DFT results

We ran r²SCAN on SnMnCu<sub>2</sub>Te<sub>2</sub>S<sub>2</sub> (C2, No. 5) and found that its effective electron mass at 14° to the a direction is 0.14 m0, its electron m* (∥ b) is 0.21 m0 and its m<sub>e</sub>* at 14° from the ab-plane normal is 0.29 m0.
When C<sub>30</sub>H<sub>30</sub>N<sub>6</sub>O<sub>4</sub> (P-1, No. 2) is calculated with r2SCAN+rVV10, the effective electron mass along a direction 18° from [010] is 9.6 m0 and the effective mass of electrons at an angle of 21° to the normal of the (100) plane is 15 m0.
When Ag<sub>2</sub>BaGeSeS<sub>3</sub> (Cm, No. 8) is calculated with r2SCAN+rVV10, the m<sub>e</sub>* at 2° from the ab-plane normal is 0.19 m0, the electron m* (∥ b) is 0.20 m0 and the effective electron mass at 2° to the a direction is 0.32 m0.
We ran r2SCAN+U on TiPO<sub>4</sub> (Pnma, No. 62) and found that its electron m* (∥ a) is 2.0 m0, its effective electron mass in the c direction is 15 m0 and its electron m* (∥ b) is 16 m0.
We ran r²SCAN on NaSrPaO4 (Imma) and found that its electron m* (∥ a) is 3.3 m0, its effective electron mass in the c direction is 21 m0 and its electron m* (∥ b) is 23 m0.
We ran r2SCAN+rVV10 on C<sub>7</sub>H<sub>15</sub>N<sub>3</sub>O<sub>5</sub> (P2<sub>1</sub>, No. 4) and found that its effective electron mass at 10° to the a direction is 4.3 m0, its electron m* (∥ b) is 13 m0 and its m<sub>e</sub>* at 10° from the ab-plane normal is 30 m0.
When Cu<sub>4</sub>Gd<sub>4</sub>K<sub>2</sub>S<sub>9</sub> (C2/m, No. 12) is calculated with r²SCAN, the electron m* (∥ b) is 0.37 m0 and the electron m* (∥ a) is 1.2 m0.
When Tl2CdBr3Cl (Immm) is calculated with r2SCAN+rVV10, the effective electron mass in the c direction is 0.26 m0, the electron m* (∥ b) is 0.41 m0 and the electron m* (∥ a) is 0.43 m0.